Simulation summary

Formula & Symmetry & Case & Functional & Remark & Result \\
\hline
CrTa4VB6 & P2/m & - & MACE-MPA-0 (machine-learned potential) & - & min. optical phonon freq. at Γ (imag. as negative) 129.6 cm^-1 \\
V$_{3}$PtN (vanadium platinum nitride) & Pm$\bar{3}$m, no. 221 & - & MACE-MPA-0 (machine-learned potential) & - & K$_{0}$ 246 GPa \\
Co$_{2}$CrS$_{4}$ (cobalt chromium sulfide) & I$\bar{4}$2m, no. 121 & - & r²SCAN+rVV10 & doubtful & net magnetization 0.51 Bohr magnetons per atom \\
Mg$_{4}$Au$_{3}$Sb (magnesium gold antimonide) & I4/mmm, no. 139 & - & PBEsol & - & average DOS within approximately ±0.2 eV of the Fermi level 0.252 states/eV per atom; modulus of rigidity (Hill average) 26.33 GPa; modulus of elasticity (Hill average) 70.90 GPa; elastic tensor component C$_{11}$ 119.3 GPa; elastic tensor component C$_{12}$ 48.07 GPa; elastic tensor component C$_{13}$ 62.26 GPa \\
Bi$_{2}$Ge$_{3}$Te$_{6}$ & R$\bar{3}$m, no. 166 & - & r²SCAN+rVV10 & - & m$_{e}$* 0.11 m_e \\
wurtzite-derived N$_{3}$PZn$_{2}$ & - & - & HSE06 & - & largest N–ligand distance in the first coordination shell 1.713 Å \\
C$_{2}$H$_{6}$N$_{4}$Se$_{2}$ & P2$_{1}$/c, no. 14 & under biaxial strain of +0.5% in the (001) plane & r²SCAN & - & m$_{e}$* 3.42 m_e \\
SrBiF6 & R-3m & at 8 GPa & OFR2 & - & average DOS within approximately ±0.2 eV of the Fermi level 0.319 states/eV per atom \\